Simulation summary

amorphous InGaZnO4 of low density (5.24 g/cm³), Zn atom (bonded to 4 O; 3.74 Å from the defect) at an O vacancy (charge 0; the missing O was bonded to 1 In, 2 Ga and 1 Zn; nearest metals Zn at 1.7 Å, Ga at 1.8 Å, Ga at 1.9 Å, In at 2.5 Å and Zn at 3.7 Å) | r²SCAN (remark: such values missed their lab check; a learned potential made the glass) | QCC C_Q for Zn-67 22.8 MHz | EFG asymmetry parameter η 0.47